DFT results

GGA-PBEsol run on Ca2TiTaO6 (I4/m) finished: crystallographic density D_x = 5.742 g/cm3, average nearest-neighbor distance = 2.068 Å, lattice parameter along the a axis = 5.444 Å, c lattice constant = 7.903 Å, average distance from the Ti site to its 6 nearest neighbors = 1.972 Å